DFT results

r²SCAN run on tetragonal SiWO5 (I4mm, tetragonal), on the lattice of GeWO5 finished: mean distance to the nearest neighbour = 1.771 Å, mean distance from the Si site to its 5 nearest neighbours = 1.765 Å
LDA run on orthorhombic PdPtFeCr (Pmm2, orthorhombic), on the lattice of CrFePtNi finished: net moment = 0.00 μB/atom